Computed values

B on the In site (B(In)) in indium monoarsenide (zero net charge) was studied in DFT-PBEsol (remark: the host's gap nearly or wholly closes in this functional), where its B–As bond-stretching stiffness for each of the 4 As atoms closest to B equals 3.7 eV/Å².